We ran DFT-PBEsol on randomly placed Re atoms on Ta sites in Ta (Im-3m) (3.0 per 100 lattice sites) and found that its smallest nearest-neighbour separation between rhenium atoms is 2.80 Å, its smallest separation between any rhenium atom and its nearest tantalum neighbour is 2.75 Å and its smallest nearest-neighbour separation between tantalum atoms is 2.79 Å.